DFT results

| crystal | symmetry | system | functional | remark | result |
|---|---|---|---|---|---|
| (100)-oriented ZrCoPt<sub>2</sub> surface | I4/mmm, No. 139 | 3.9 Å slab | DFT-HSE06 | - | computed energy gap 0.00 eV |
| PtAu2 | I4/mmm | neutral Au interstitial, 27-atom cell | optB86b-vdW | doubtful | mean density of states in a window of roughly ±0.4 eV centred on E<sub>F</sub> 0.584 states/eV per atom |
| Cs<sub>3</sub>TaO<sub>4</sub> | I-42m, No. 121 | - | r2SCAN+D3(BJ)-ATM | - | electron band mass 0.48 m₀ |
| CrSiTe<sub>3</sub> | R-3, No. 148 | atomically thin sheet, 2-layer stack | DFT (LDA) | - | ionisation energy 5.24 eV |
| MgSeO<sub>4</sub> | I-4, No. 82 | - | evGW0@PBEsol | - | computed largest E<sub>g</sub> near the Fermi energy 8.450 eV; computed energy gap between occupied and unoccupied states 8.450 eV |
| (110)-oriented TlInF<sub>3</sub> surface | C2/m, No. 12 | 8.4 Å slab | DFT-PBEsol | - | surface energy 0.19 J m-2 |
| HfV<sub>2</sub>O<sub>7</sub> | Pa-3, No. 205 | - | DFT (LDA) | - | computed largest E<sub>g</sub> near the Fermi energy 2.564 eV; computed energy gap between occupied and unoccupied states 2.564 eV |
| InGa<sub>2</sub>B<sub>2</sub>Sb<sub>5</sub> | Cm, No. 8 | neutral antimony on the boron site (site 2 of 2), 30 atoms/cell | N12 | - | mean density of states in a window of roughly ±0.4 eV centred on E<sub>F</sub> 0.184 states/eV per atom |
| (11-20)-oriented Ca<sub>2</sub>NH surface | R-3m, No. 166 | 3.5 Å slab | PET-OMat-S (machine-learned potential) | - | surface energy 0.87 J m-2 |
| SrNiO<sub>3</sub> | Pm-3m, No. 221 | substitutional zinc impurity at the nickel site, 1 in every 8 substituted | DFT-r2SCAN | - | energy of substitution -0.11 eV |
| IrRhIn2 | P4/mmm | neutral In-on-Rh antisite, 32-atom cell | DFT-r2SCAN | - | mean density of states in a window of roughly ±0.4 eV centred on E<sub>F</sub> 0.457 states/eV per atom |
| BaPtGa | P4/nmm, No. 129 | - | SevenNet-l3i5 (machine-learned potential) | - | cell volume per atom 25.3 Å³/atom |